Calculated properties

| compound | system | functional | remark | 0 K thermochemical limit for the reaction [eV] |
|---|---|---|---|---|
| gas-phase dissociative electron attachment e⁻ + NbCl5(NMe3) → NbCl4(NMe3)⁻ + Cl | - | ωB97M-V//ωB97X-D3(BJ) | not checked against measurements; far from the other functionals | 0.18 |
| the gas-phase dissociative ionization e⁻ + Pd(OH)(hfac) → Pd(hfac) + OH⁺ + 2 e⁻ | hfac: hexafluoroacetylacetonato | r2SCAN-D4//ωB97X-D3(BJ) | not checked against measurements | 15.58 |
| the gas-phase dissociative ionization e⁻ + WO(NMe2)2 → WO(NMe2) + NMe2⁺ (rearranged) + 2 e⁻ | - | ωB97M-V//ωB97X-D3(BJ) | not checked against measurements | 9.96 |
| the gas-phase dissociative electron attachment e⁻ + BMe2(Me-amd) → BMe(Me-amd) + CH3⁻ | Me-amd: N,N'-dimethylacetamidinato | ωB97M-V//ωB97X-D3(BJ) | not checked against measurements | 3.39 |
| gas-phase dissociative ionization e⁻ + CoCl2(SMe2) → CoCl2⁺ + Me2S + 2 e⁻ | - | CCSD(T)//ωB97X-D3(BJ) | not checked against measurements | 11.62 |
| gas-phase dissociative electron attachment e⁻ + MgCp2(NH3) → MgCp2⁻ + NH3 | - | PBE0-D3(BJ)//ωB97X-D3(BJ) | not checked against measurements | 0.61 |
| gas-phase dissociative electron attachment e⁻ + SbMe2(OSiMe3) → SbMe(OSiMe3)⁻ + CH3 | - | r2SCAN-D4//ωB97X-D3(BJ) | not checked against measurements | 1.28 |
| gas-phase dissociative electron attachment e⁻ + ScEt2(NH2) → ScEt2⁻ + NH2 | - | r2SCAN-D4//ωB97X-D3(BJ) | not checked against measurements | 3.61 |
| the gas-phase ion-pair formation e⁻ + Zr(NMe2)3(O2CH) → Zr(NMe2)3⁺ + O2CH⁻ + e⁻ | - | r2SCAN-D4//ωB97X-D3(BJ) | not checked against measurements | 7.28 |
| gas-phase dissociative electron attachment e⁻ + Sc(NMe2)2(OH) → Sc(NMe2)2⁻ + OH | - | PBE0-D3(BJ)//ωB97X-D3(BJ) | not checked against measurements | 4.87 |
| I⁺ fragment ion production via e⁻ + FeI(CO)$_{3}$ → Fe(CO)$_{3}$ + I⁺ + 2e⁻ in the gas phase | - | CCSD(T)//ωB97X-D3(BJ) | not checked against measurements; some of this molecule's thresholds have a large triples correction; includes a large, rough spin-orbit shift; a ground state's spin is unsure; spin-contaminated | 12.80 |
| gas-phase ion-pair formation e⁻ + Zr(NMe2)(OH) → Zr(OH)⁻ + NMe2⁺ (rearranged) + e⁻ | - | ωB97M-V//ωB97X-D3(BJ) | not checked against measurements; a ground state's spin is unsure; spin-contaminated | 8.99 |
| gas-phase dissociative ionization e⁻ + Ge(NMe2)4 → Ge(NMe2)3 + NMe2⁺ (rearranged) + 2 e⁻ | - | B2GP-PLYP-D3(BJ)//ωB97X-D3(BJ) | not checked against measurements | 8.89 |
| gas-phase dissociative electron attachment e⁻ + Hf(NMe2)3(OSiH3) → Hf(NMe2)3 + SiH3O⁻ | - | PBE0-D3(BJ)//ωB97X-D3(BJ) | not checked against measurements | 2.92 |
| gas-phase dissociative ionization e⁻ + Y(NMe2)2(OH) → Y(NMe2)(OH)⁺ + NMe2 + 2 e⁻ | - | r2SCAN-D4//ωB97X-D3(BJ) | not checked against measurements | 8.54 |
| dissociative electron attachment to gas-phase PH$_{2}$(NiPr$_{2}$) producing PH$_{2}$⁻ and NiPr$_{2}$ | - | CCSD(T)//ωB97X-D3(BJ) | not checked against measurements | 1.50 |